Calculated properties

1. reaction TaF5(CO)(g) + e⁻ → TaF5⁺(g) + CO(g) + 2e⁻: PBE0-D3(BJ)//ωB97X-D3(BJ) (remark: not checked against measurements) thermochemical threshold energy at 0 K 13.65 eV
2. gas-phase dissociative electron attachment e⁻ + LaCl2(NEtMe) → LaCl2 + NEtMe⁻: ωB97M-V//ωB97X-D3(BJ) (remark: not checked against measurements) thermochemical threshold energy at 0 K 3.27 eV
3. electron-attachment-induced fragmentation of vapor-phase AsHBr2 into AsBr2⁻ and neutral H: B2GP-PLYP-D3(BJ)//ωB97X-D3(BJ) (remark: not checked against measurements; a ground state's spin is unsure) thermochemical threshold energy at 0 K 0.81 eV
4. the gas-phase ion-pair formation e⁻ + nacnac → CH3NC(CH3)CHCCH3⁻ + NMe⁺ (rearranged) + e⁻, parent molecule: the neutral radical of the N,N'-dimethyl-2,4-pentanediiminato ligand: PBE0-D3(BJ)//ωB97X-D3(BJ) (remark: not checked against measurements) thermochemical threshold energy at 0 K 10.66 eV
5. electron-attachment-induced fragmentation of vapor-phase CHF2Br into CHF2⁻ and neutral Br: CCSD(T)//ωB97X-D3(BJ) (remark: not checked against measurements) thermochemical threshold energy at 0 K 2.22 eV
6. gas-phase dissociative ionization e⁻ + AlCl(NEt2) → Al(NEt2)⁺ + Cl + 2 e⁻: ωB97M-V//ωB97X-D3(BJ) (remark: not checked against measurements) thermochemical threshold energy at 0 K 10.87 eV
7. gas-phase dissociative ionization e⁻ + ScCp2 → ScCp⁺ + Cp + 2 e⁻: ωB97M-V//ωB97X-D3(BJ) (remark: not checked against measurements) thermochemical threshold energy at 0 K 9.89 eV
8. gas-phase ion-pair dissociation e⁻ + CrOBr3 → CrOBr2⁺ + Br⁻ + e⁻: PBE0-D3(BJ)//ωB97X-D3(BJ) (remark: not checked against measurements) thermochemical threshold energy at 0 K 8.49 eV
9. gas-phase dissociative electron attachment e⁻ + AlH2(iPr) → AlH(iPr) + H⁻: ωB97M-V//ωB97X-D3(BJ) (remark: not checked against measurements) thermochemical threshold energy at 0 K 2.86 eV
10. electron-impact dissociative attachment of SnCl3Br gas forming SnCl3 and Br⁻: ωB97M-V//ωB97X-D3(BJ) (remark: not checked against measurements) thermochemical threshold energy at 0 K -0.28 eV
11. gas-phase dissociative electron attachment e⁻ + Sb(OEt) → Sb + OEt⁻: ωB97M-V//ωB97X-D3(BJ) (remark: not checked against measurements) thermochemical threshold energy at 0 K 0.90 eV
12. the gas-phase dissociative electron attachment e⁻ + SiH2(OSiH3) → SiH(OSiH3)⁻ + H: CCSD(T)//ωB97X-D3(BJ) (remark: not checked against measurements) thermochemical threshold energy at 0 K 1.74 eV
13. gas-phase dissociative electron attachment e⁻ + ZrCl4(NCMe) → ZrCl3(NCMe) + Cl⁻, NCMe: acetonitrile: ωB97M-V//ωB97X-D3(BJ) (remark: not checked against measurements) thermochemical threshold energy at 0 K 1.05 eV
14. gas-phase dissociative ionization e⁻ + Mo(iPr)F5 → MoF5 + iPr⁺ + 2 e⁻: PBE0-D3(BJ)//ωB97X-D3(BJ) (remark: not checked against measurements) thermochemical threshold energy at 0 K 8.37 eV
15. the gas-phase dissociative ionization e⁻ + Ru(allyl)I(CO)3 → RuI(CO)3⁺ + allyl + 2 e⁻: r2SCAN-D4//ωB97X-D3(BJ) (remark: not checked against measurements) thermochemical threshold energy at 0 K 10.15 eV
16. gas-phase ion-pair dissociation e⁻ + CClBr2 → CClBr⁺ + Br⁻ + e⁻: CCSD(T)//ωB97X-D3(BJ) (remark: not checked against measurements) thermochemical threshold energy at 0 K 7.93 eV
17. gas-phase dissociative ionization e⁻ + iPrNH2 → CH3CH(CH2)NH2 + H⁺ + 2 e⁻, parent molecule: isopropylamine: B2GP-PLYP-D3(BJ)//ωB97X-D3(BJ) (remark: this method's mean absolute error is over its lab check's limit) thermochemical threshold energy at 0 K 17.81 eV
18. the gas-phase dissociative electron attachment e⁻ + PHF2 → PF2⁻ + H: PBE0-D3(BJ)//ωB97X-D3(BJ) (remark: not checked against measurements) thermochemical threshold energy at 0 K 2.36 eV
19. the gas-phase dissociative ionization e⁻ + GeH3(NiPr2) → GeH3⁺ + NiPr2 + 2 e⁻: r2SCAN-D4//ωB97X-D3(BJ) (remark: not checked against measurements) thermochemical threshold energy at 0 K 10.77 eV
20. gas-phase reaction e + C2F5COF → CF2CF2CFO + F⁺ + 2e, parent molecule: pentafluoropropionyl fluoride: B2GP-PLYP-D3(BJ)//ωB97X-D3(BJ) (remark: this method's mean absolute error is over its lab check's limit) thermochemical threshold energy at 0 K 22.56 eV
21. the gas-phase ion-pair formation e⁻ + Ru(chd)(CO) → Ru(CO)⁻ + chd⁺ + e⁻, chd: 1,3-cyclohexadiene: B2GP-PLYP-D3(BJ)//ωB97X-D3(BJ) (remark: not checked against measurements; spin-contaminated) thermochemical threshold energy at 0 K 9.90 eV
22. the gas-phase dissociative ionization e⁻ + AlCl3 → AlCl2 + Cl⁺ + 2 e⁻: B2GP-PLYP-D3(BJ)//ωB97X-D3(BJ) (remark: not checked against measurements) thermochemical threshold energy at 0 K 17.77 eV
23. the gas-phase dissociative ionization e⁻ + Ge(O)Me2 → GeMe2⁺ + O + 2 e⁻: CCSD(T)//ωB97X-D3(BJ) (remark: not checked against measurements) thermochemical threshold energy at 0 K 12.82 eV
24. Bi⁺ + H⁻ ion-pair channel in gas-phase electron–BiH collisions: PBE0-D3(BJ)//ωB97X-D3(BJ) (remark: not checked against measurements; an atom's spin-orbit lowering may be too small) thermochemical threshold energy at 0 K 8.96 eV